First-principles data

[r2SCAN meta-GGA] O monovacancy near the interface of Al₂O₃-capped, As-terminated GaAs(001), in amorphous Al₂O₃, 2.2 Å from interface 1, where the upper (001) face of GaAs, terminated by As, meets Al₂O₃, with 4 bonds to Al (remark: one site in one model; a metastable level in HSE06; a nearby site is lower; a lower state of another sort isn't counted; includes a wider rearrangement of the stack; not converged with the cell's size; a lower structure may be missing; the same calculation in HSE06 missed its lab check): (+2/+1) charge transition level above the VBM of GaAs = 0.07 eV
[RPBE//r²SCAN+rVV10] amorphous Ta₂O₅ slab terminated with OH at an areal density of 4.7 nm⁻², etch step *Ta + *OH + HF(g) + H2O(g) → *Ta-F + H2O(g) + H2O(g) (HF turning OH into H2O, with H2O as the proton's relay), at a site with one Ta that starts bonded to O at 1.88, O at 1.89, O at 1.90, O at 1.91 and O at 2.05 Å, 1.27 nm² cell (remark: not checked against measurements; a better way to the gas may need less; one patch of a glass that a learned potential made; the saddle may be that of another motion; the surface is metastable, as it has a lower form): effective activation energy Ea,eff (largest rise from any state to any subsequent state, desorption included) = 0.70 eV
[r²SCAN on r²SCAN+rVV10 geometries] amorphous InGaZnO4 with 6.9 OH per nm², Cl atom (in ClH2OSi; bonded to Si; accepting an H bond from O) of the adsorbed product of the step O-SiHCl2* + H2O → O-SiHCl(OH)* + HCl (earlier: SiHCl3 binds at O-H and loses Cl as HCl), coverage 0.86 per nm² (remark: one small patch, and a learned potential made the glass; the surface is metastable, as it has a lower form; the product may have lower forms): atoms-in-molecules (AIM) charge on Cl in the ground state = -0.78 e, q_Bader(Cl) with the core hole (hole charge included) = -0.02 e, increase in the adsorbate's Bader electron population with the core hole (an overestimate of the charge transfer) = 0.15
[DFT-LDA] layered hexagonal (held flat) Zn0.67Mg0.33O with Zr on 2.08% of the cation sites and compensating vacancies on 2.08% of the cation sites, stress-free, one quasi-random Zn30Mg16ZrO48 cell (remark: not checked against measurements): ΔE relative to wurtzite = 25.1 meV per formula unit
[r2SCAN meta-GGA] C interstitial close to the Si(001)/Si₄O₅N₂ interface, 0.7 Å into the Si from interface 2, bonded to 1 H + 3 Si at charge +2, bonded to 3 Si at charge -2 (remark: one site in one model; shallow levels aren't counted; the defect moves or rebonds away from this site): charge state of lowest formation energy with EF at the silicon valence band edge = 1 e, stable charge state at the Si CBM = 0.00 e
[r²SCAN+rVV10] tetragonal P42/nmc ZrO₂ with Gd substituting 12.5% of the cation sites and charge-compensating vacancies on 3.12% of the O sites, epitaxially strained to the (001) plane of the polar phase at +2% biaxial strain, in its own lowest-energy orientation, single Zr₂₈Gd₄O₆₂ SQS (remark: the tetragonal cell is distorted, and is tetragonal only on average): density ρ = 6.041 g/cm3, effective polar-mode frequency = 277 cm-1
[HSE06 ΔSCF on r²SCAN+rVV10 geometries] CH₃-terminated amorphous SiO₂ (4.1 Si-CH₃ nm⁻²), O atom (in a molecule with no bond to the surface; bonded to C and Hf) of intact adsorbed Hf(MeCp)2Me(OMe), surface concentration Γ = 0.69 nm⁻² (remark: its lab check passed, but had no case like this; one small patch, and a learned potential made the glass): O 1s binding energy shift relative to the substrate peak = -1.87 eV
[PBEsol on HSE06 geometries] HfSiO4 (space group I41/amd), Co on Hf's site, charge -1, spin 2, about C2v symmetry, nucleus: O with 1 Si at 1.59 Å and 1 Hf at 2.01 Å, 2.64 Å from the atom with the most spin, mean of 2 alike: isotropic ¹⁷O HFCC = -1.07 MHz, electron–nuclear dipolar coupling constant T for ¹⁷O (A∥ = A_iso + 2T) = -1.64 MHz, eQV_zz/h at the ¹⁷O nucleus = -3.02 MHz, spin density integrated over the atom's Voronoi cell = 0.030 electrons
[BEEF-vdW on rev-vdW-DF2 geometries] clean cobalt (0001) surface, ordered monolayer of the phosphonic acid C10H6F17O3P (R-PO(OH)2 → RPO3* + H2, R = 1H,1H,2H,2H-perfluorodecyl), coverage 2.72 molecules nm⁻², 1 per surface cell (remark: not checked against measurements): reaction energy per molecule relative to the uncoated surface and gas-phase molecules (negative = favorable) = -1.70 eV, substrate work function before coating = 5.14 eV
[rev-vdW-DF2 on r²SCAN+rVV10 geometries] amorphous Zn2SiO4, reaction Si-O + H2 → Si-H + H-O of one molecule with one Si-O bond, at one 1.65 Å bond picked for a low product, with the attacked Si bonded to 4 O, and the leaving O to 1 Si and 2 Zn at angles of 91° and 111° to the bond (remark: not checked against measurements; a learned potential made the glass; the search is unsure in glasses with a metal): insertion energy of the intact molecule from the gas phase to a site beside the bond in the empty glass = 0.23 eV
[DD-PBE0 on HSE06 geometries] HfZrO₄ (space group Pc, no. 7), pair made of a fluorine-on-oxygen substitution and a fluorine-on-oxygen substitution (FO–FO), polar orthorhombic phase, Hf and Zr in alternate (001) planes, charge -1, spin 1/2, on the O site with 1 Hf and 2 Zr at a mean 2.11 Å and the O site with 1 Hf and 2 Zr at a mean 2.11 Å, about C1 symmetry, nucleus: F with 1 Hf at 2.11 Å and 2 Zr at 2.14 to 2.32 Å, part of the defect, 2.32 Å from the atom with the most spin (remark: this charge is never the stable one): ¹⁹F isotropic hfc constant = 39.6 MHz, anisotropic hf coupling A_aniso of ¹⁹F (A∥ = A_iso + 2A_aniso) = 22.1 MHz, spin density integrated over the atom's Voronoi cell = 0.046 electrons
[rev-vdW-DF2] CH₃CHI adsorbed on Mo(110) already carrying 2.9 (CH₃)₃CN adsorbates per square nanometre, 1.75 nm² of surface per periodic cell: q_Bader(ads) = -0.43 e, Δφ on adsorption = 0.16 eV, highest harmonic wavenumber of the adsorbate = 2987 cm-1
[HSE06 hybrid DFT] cubic diamond (C), pair made of a substitutional tin atom and a substitutional oxygen atom (SnC–OC), lowest-energy configuration for each charge state: P_min (q = +1, EF at VBM), lowest principal value of the elastic dipole tensor Pij (P > 0 for expansion) = 34.5 eV, middle principal elastic dipole moment at charge +1, Fermi level at VBM (sign convention: positive expands the crystal) = 51.3 eV, highest elastic dipole principal value for the defect with charge +1, Fermi level at the top of the valence band (expansion positive) = 72.5 eV
[detailed balance with unit sticking on r²SCAN+rVV10//rev-vdW-DF2] CH₃CHCHC(CH₃)O adsorbed on Al/Cu-terminated θ-CuAl₂ (101) slab (remark: the same calculation in rev-vdW-DF2 missed its lab check on binding energies): log₁₀ of the desorption rate coefficient in s⁻¹ at 200 °C = -3.9, log₁₀ of the desorption rate coefficient in s⁻¹ at 300 °C = 0.0, log₁₀ of the desorption rate coefficient in s⁻¹ at 400 °C = 2.7
[RPBE//r²SCAN+rVV10] hydroxylated α-Al2O3(0001), with 15.3 bridging OH per nm², reaction O-H* + SiH3Cl → O-SiH3* + HCl (first ligand exchange), 1.37 nm² cell (remark: r2SCAN+rVV10 missed its lab check on barriers): E(TS) − E(adsorbed reactants) = 0.96 eV, transition-state energy relative to the separated reactants = 1.09 eV, overall ΔE‡ including the desorption step (greatest rise from any state to any that follows it) = 1.09 eV
[ωB97M-V/C-PCM//B3LYP-D4] reaction of SiH₂(OH)-SiH₃ with H₂O₂/HF in water (Si-Si bond oxidation, silicon cluster model), 3 more explicit waters, c(etchant) = 1 mol/L, etchant preassembled, oxidation in multiple steps (remark: this method missed its lab check): Gibbs free energy of the reactant complex relative to the separated reactants at 25 °C = 20.4 kJ mol⁻¹, Gibbs energy change at 25 °C on going from the separated reactants to transition state 1 (Si-O formation accompanied by 5 H transfers) = 69.3 kJ mol⁻¹, free energy of the adduct intermediate relative to the isolated reactants at 25 °C = 37.1 kJ mol⁻¹, ΔG‡ of TS2 measured from the separated reactants at 25 °C (Si–O formation with Si–Si and O–O scission and 2 H transfers) = 106.0 kJ mol⁻¹, G(product complex) − G(separated reactants) at 25 °C = -517.2 kJ mol⁻¹
[B3LYP-D4/C-PCM] second saddle point on the aqueous HF cleavage path of the Si-Si bond of SiH(SiH₃)₂-SiH₃ (cluster model of silicon), 1 further explicit water, etchant at 1 mol/L, associative path; at this point: Si-Si breaks and H transfer: Si–Si(leaving group) distance = 2.886 Å, magnitude of the imaginary vibrational frequency = 216 cm-1
[HSE06 hybrid DFT] vacant N site near the boundary between Al₂SiO₅ and GaN(0001), GaN side of interface 1, the Ga-face (0001) of GaN facing Al₂SiO₅, 1.5 Å in, 4 Ga neighbours (remark: one site in one model; the defect moves or rebonds away from this site): net magnetic moment (spin only) in charge state +2 = 1 Bohr magnetons, minimum Ga–Ga distance across the vacancy (q = +2) = 3.21 Å, maximum Hirshfeld spin moment on a single atom (Ga), charge state +2 = 0.47 Bohr magnetons
[HSE06 hybrid DFT] HfO2/SiO2 on Si0.75Ge0.25(001) strained to Si, O atom (bonded to 2 Si at 1.62 to 1.64 Å with an angle of 131°; 4.7 Å from the defect's centre; 0.9 Å into the amorphous SiO2 from the Si0.75Ge0.25/SiO2 interface at the channel's upper face) at a Si vacancy with added 4 H (charge 0; 3.0 Å into the Si0.75Ge0.25 from the Si0.75Ge0.25/SiO2 interface at the channel's upper face) in a stack (remark: one small model of the interface; the alloy is an ordered stand-in): ground-state intrinsic atomic orbital charge q_IAO of O = -0.91 e
[RPBE on r²SCAN geometries] Pd_Ti substitutional defect in amorphous Ti₄₂Si₈N₅₀, mean across local environments, one per site (remark: not checked against measurements; a learned potential made the glass; some hops differ from the host atom's; only 2 sites gave a value; sites were chosen for an easy hop of the host's atom): solute–vacancy binding energy for an adjacent Ti vacancy (positive = attraction) = -0.14 eV
[r2SCAN meta-GGA] amorphous oxide of In and Zn in the atomic ratio 1:2, In atom (bonded to 6 O at 2.07 to 2.33 Å), defect-free quenched configuration #3 (remark: such values missed their lab check, which had only other elements; a learned potential made the glass): ¹¹⁵In NQCC (C_Q) = 216 MHz, electric field gradient asymmetry parameter = 0.57
[LAK on r²SCAN geometries] amorphous oxide of In and Zn in the atomic ratio 1:3, metal with a share of the trapped electrons at interstitial H (charge -1; with two electrons trapped on metals) (remark: such values missed their lab check, which had only other elements; a learned potential made the glass; most sites may ionize in a larger cell; most sites include a lasting rearrangement of the glass; most sites are probably less stable than at charge +1): site-averaged magnitude of C_Q for ¹¹⁵In coordinated to 5 O (3 sites) = 144 MHz
[ωB97M-V//ωB97X-D3(BJ)] gas-phase dissociative electron attachment e⁻ + Co(vtms)(CO)2(NO) → Co(CO)2(NO)⁻ + SiMe3(vinyl), vtms: vinyltrimethylsilane (remark: not checked against measurements; spin-contaminated): Eth (thermochemical, 0 K) = -0.51 eV
[LAK with a full core hole on r²SCAN geometries] amorphous oxide with a metal composition of In:Ga:Zn = 3:1:1, O atom (neighbours In at 2.07 Å (which has 5 O), In at 2.10 Å (6 O), In at 2.10 Å (5 O)), quenched structure 5, no defects, broadening of 1 eV, energy axis shifted so the ZnO peak matches experiment (remark: such values missed their lab check; a learned potential made the glass): leading-edge position of the O K-edge XAS at σ_abs = 0.25 Mb = 531.11 eV, E_centroid (O K-edge XAS, 528–548 eV) = 538.39 eV, O K-edge NEXAFS peak position (1st of 5) = 534.3 eV, O K-edge absorption peak energy (2nd of 5 peaks) = 536.9 eV, energy position of peak 3 of 5 in the O K-edge absorption spectrum = 539.2 eV, energy of the 4th of 5 peaks in the oxygen K-edge X-ray absorption spectrum = 543.0 eV